First-principles data

Calculations on the (110) surface of WMoGe4 [P4/mmm] (7.0 Å film) with HSEsol yield an average DOS within approximately ±0.2 eV of the Fermi level of 0.563 states/eV per atom.